DFT results

transition-state theory on HSE06-D3(BJ)//r2SCAN+rVV10 run on amorphous SiO2 with 4.1 OH/nm², reaction [C2F3O2]* + MoO2Cl2 → Cl* + [C2F3O2]MoO2Cl at a full inhibitor layer of CF3COOH (bound by CF3COOH + OH* → C2O2F3* + H2O; 3.4 per nm²), less one molecule per cell,, supercell area 1.45 nm², p_gas = 10 Pa (remark: not checked against measurements; an unconfirmed saddle; one patch of a glass that a learned potential made; the slab has a lower form; with estimated vibrations) finished: log10 of the rate constant from the adsorbed state in s⁻¹ at 400 °C = -0.3
transition-state theory on optB88-vdW//r2SCAN+rVV10 run on amorphous HfO2 with 6.7 OH per nm², reaction [C6H6N]* + Ru(tmm)(CO)3 → [C6H6N]Ru(tmm)(CO)2* + CO (Ru(tmm)(CO)3 = tricarbonyl(trimethylenemethane)ruthenium) at a full inhibitor layer of aniline (bound by aniline + OH* → C6H6N* + H2O; 4.2 per nm²), less one molecule per cell,, 1.19 nm² cell, gas at 10 Pa (remark: not checked against measurements; from a constrained structure, not a true saddle; one patch of a glass that a learned potential made; with estimated vibrations) finished: log10 of the rate constant from the adsorbed state in s⁻¹ at 250 °C = -9.2
transition-state theory on ωB97M-V//r2SCAN+rVV10 run on β-Si3N4(0001) with 6.0 × 10¹⁴ cm⁻² OH and 6.0 × 10¹⁴ cm⁻² NH, reaction O-H* + Hf(MeCp)2Me(OMe) → O-Hf(MeCp)2Me* + MeOH (Hf(MeCp)2Me(OMe) = methoxo(methyl)bis(methylcyclopentadienyl)hafnium), supercell area 1.50 nm², p_gas = 10 Pa (remark: r2SCAN+rVV10 missed its lab check on sticking probabilities; the slab has a lower form) finished: log10 of the rate constant from the adsorbed state in s⁻¹ at 250 °C = 3.5
transition-state theory on optB88-vdW//r2SCAN+rVV10 run on hydroxylated m-ZrO2(-111) slab carrying 4.5 bridging OH per nm², reaction O-[C3H9Si]* + Ru(EtCp)2 → O-Ru(EtCp)* + [C3H9Si]EtCp (Ru(EtCp)2 = bis(ethylcyclopentadienyl)ruthenium) at a full inhibitor layer of (dimethylamino)trimethylsilane (bound by SiMe3(NMe2) + H* → SiC3H9* + C2H7N; 3.0 per nm²), less one molecule per cell,, supercell area 1.33 nm², p_gas = 10 Pa (remark: not checked against measurements; from a constrained structure, not a true saddle; with estimated vibrations) finished: log10 of the rate constant from the adsorbed state in s⁻¹ at 250 °C = -34.9
transition-state theory on rev-vdW-DF2//r2SCAN+rVV10 run on clean W(110) surface, reaction Hf(NMe2)4 → Hf(NMe2)3* + NMe2* (Hf(NMe2)4 = tetrakis(dimethylamido)hafnium) at a full inhibitor layer of acetylacetone (enol) (bound by Hacac → C5H7O2* + ½ H2; 2.7 per nm²), supercell area 1.48 nm², p_gas = 10 Pa (remark: not checked against measurements; an unconfirmed saddle; the inhibitors move aside, over an unknown barrier; with estimated vibrations) finished: log10 of the rate constant from the adsorbed state in s⁻¹ at 250 °C = -11.3
transition-state theory on optB88-vdW//r2SCAN+rVV10 run on bare Mo(110), reaction Mo(CO)6 → Mo(CO)5* + CO* at a full inhibitor layer of 2,2,6,6-tetramethyl-3,5-heptanedione (enol) (bound by Hthd → C11H19O2* + ½ H2; 1.3 per nm²), less one molecule per cell,, 1.54 nm² cell, gas at 10 Pa (remark: not checked against measurements; from a constrained structure, not a true saddle; with estimated vibrations) finished: log10 of the rate constant from the adsorbed state in s⁻¹ at 250 °C = 12.1
transition-state theory on ωB97M-V//r2SCAN+rVV10 run on amorphous Al2O3 with 7.2 OH/nm², reaction AlMe3 → AlMe2* + Me* (AlMe3 = trimethylaluminium) at a full inhibitor layer of aniline (bound by aniline + OH* → C6H6N* + H2O; 4.5 per nm²), supercell area 1.11 nm², p_gas = 10 Pa (remark: not checked against measurements; from a constrained structure, not a true saddle; one patch of a glass that a learned potential made; the slab has a lower form; with estimated vibrations) finished: log10 of the rate constant from the adsorbed state in s⁻¹ at 250 °C = -3.3
transition-state theory on optB88-vdW//r2SCAN+rVV10 run on clean Ru(0001) surface, reaction Ru(tmm)(CO)3 → C7H5O3Ru* + H* (by C-H scission; Ru(tmm)(CO)3 = tricarbonyl(trimethylenemethane)ruthenium) at a full inhibitor layer of thiophene (bound by thiophene → C4H4S*; 2.5 per nm²), supercell area 1.57 nm², p_gas = 10 Pa (remark: not checked against measurements; with estimated vibrations) finished: log10 of the rate constant from the adsorbed state in s⁻¹ at 250 °C = 1.1